First-principles data

## AlH(N(CH3)2) adsorbed on Al-terminated D023-ZrAl3(110)
r²SCAN+rVV10//rev-vdW-DF2 results
remark: the same calculation in rev-vdW-DF2 missed its lab check
formation energy (against Al(s), CH4(g), NH3(g) and H2(g)): 0.47 eV